Computed values

1. InGaZnO4 quenched into the amorphous state at 270 K ps⁻¹, O atom (of a hydroxyl; neighbours Ga at 1.89 Å (which has 5 O), In at 2.27 Å (6 O), Ga at 2.31 Å (5 O); H at 1.002 Å; 1.0 Å from the defect) at interstitial H (charge +1; as a hydroxyl; nearest metals Ga at 2.5 Å, Ga at 2.6 Å, Ga at 2.7 Å, In at 2.8 Å and Zn at 2.8 Å): r2SCAN meta-GGA (remark: not checked against measurements; a learned potential made the glass; without the cell's charged background, about 0.2 eV higher per unit of positive charge; with the core hole its sign may differ) initial-state O 1s core-level shift (CLS) from the mean O binding energy in the defect-free film 0.63 eV, initial-state O 1s core-level binding energy shift relative to the same atom in the defect-free structure 1.22 eV